Calculated properties

DFT (LDA) gives Zr5Ge3N [No. 193] a mean density of states in a window of roughly ±0.4 eV centred on EF of 0.469 states/eV per atom.
DFT-PBEsol predicts that Y4CNS2 [P-3m1] has a mean density of states in a window of roughly ±0.4 eV centred on EF of 0.247 states/eV per atom.
DFT-PBEsol predicts that a tantalum substitutional (Ta_Ag) in 2H-Ag (1 in 36) has a mean density of states in a window of roughly ±0.4 eV centred on EF of 0.367 states/eV per atom.
DFT (LDA) predicts that Mn substituting for Ge in Cr3Ge [Pm-3n] (1 in 8) has a mean density of states in a window of roughly ±0.4 eV centred on EF of 0.832 states/eV per atom, a spin polarization around the Fermi energy of 0.52 % and a highest spin magnetic moment among all atomic sites of 0.408 μ_B.
HSE06+D3(BJ) predicts that a neutral Se-on-Te antisite in TiPtSe3Te [P3m1] (24-atom cell) has a mean density of states in a window of roughly ±0.4 eV centred on EF of 0.236 states/eV per atom.
DFT-HSE06 predicts that cadmium substituting for gold (Cd_Au) in YAu4 [No. 12] (1 in 24) has a mean density of states in a window of roughly ±0.4 eV centred on EF of 0.210 states/eV per atom.
WC gives Sn substituting for V (site 2 of 2) in Zr3V3C [Fd-3m] (1 in 12) a mean density of states in a window of roughly ±0.4 eV centred on EF of 1.217 states/eV per atom.
DFT (LDA) predicts that Cu12As4PS15 [Cm] has a mean density of states in a window of roughly ±0.4 eV centred on EF of 0.274 states/eV per atom.
DFT-r2SCAN predicts that Be substituting for Ge in beta-MoGe2 [I4/mmm] (1 in 18) has a mean density of states in a window of roughly ±0.4 eV centred on EF of 0.284 states/eV per atom.
r²SCAN-L predicts that RhPt6Au [No. 123] has a mean density of states in a window of roughly ±0.4 eV centred on EF of 1.479 states/eV per atom.
DFT-HSE06 gives Sc4As3Te [Cmmm] a mean density of states in a window of roughly ±0.4 eV centred on EF of 0.233 states/eV per atom.
DFT-r2SCAN gives a neutral Ta vacancy (site 3 of 3) in Ta3Mo [P-1] (32-atom cell) a mean density of states in a window of roughly ±0.4 eV centred on EF of 0.961 states/eV per atom.
DFT-HSE06 gives Pd2Au16In9 [Cm] (middle pair) a mean density of states in a window of roughly ±0.4 eV centred on EF of 0.282 states/eV per atom.
N12 predicts that La3PS2 [No. 12] has a mean density of states in a window of roughly ±0.4 eV centred on EF of 0.645 states/eV per atom.
r²SCAN+SOC gives a neutral rhodium antisite on the bismuth site (Rh_Bi) (5-fold site) in RhPt2Bi4 [No. 12] (28-atom cell) a mean density of states in a window of roughly ±0.4 eV centred on EF of 0.596 states/eV per atom.
DFT-r2SCAN predicts that a neutral rhodium vacancy (V_Rh) (5-fold site) in LaRh2P2 [No. 139] (30-atom cell) has a mean density of states in a window of roughly ±0.4 eV centred on EF of 0.407 states/eV per atom.
rMS-RPBEl predicts that Nb9Bi2S16 [No. 8] (close pair) has a mean density of states in a window of roughly ±0.4 eV centred on EF of 0.465 states/eV per atom.
optB86b-vdW gives Ta3V8Au [P3m1] a mean density of states in a window of roughly ±0.4 eV centred on EF of 1.046 states/eV per atom.
BEEF-vdW gives hydrogen substituting for nitrogen (H_N) in CrNbCN [No. 123] (1 in 8) a mean density of states in a window of roughly ±0.4 eV centred on EF of 0.384 states/eV per atom, a net magnetic moment of the simulation cell (spin only) of 0.002 μ_B and a highest spin magnetic moment among all atomic sites of 2.555 μ_B.
HSE12s gives Zr2Ta3C5 [No. 166] a mean density of states in a window of roughly ±0.4 eV centred on EF of 0.225 states/eV per atom.
TASK predicts that TaSn3SSe7 [P3m1] has a mean density of states in a window of roughly ±0.4 eV centred on EF of 0.193 states/eV per atom.
N12 gives LaRuGe3 [No. 107] a mean density of states in a window of roughly ±0.4 eV centred on EF of 0.426 states/eV per atom.
DFT-r2SCAN predicts that sodium substituting for zirconium (Na_Zr) in ZrTe [No. 187] (6.25% Na) has a mean density of states in a window of roughly ±0.4 eV centred on EF of 0.414 states/eV per atom.
r²SCAN+D3(BJ) gives a neutral Se-on-S antisite (site 5 of 5) in Hf2Ta2S5Se3 [P3m1] (36-atom cell) a mean density of states in a window of roughly ±0.4 eV centred on EF of 0.330 states/eV per atom.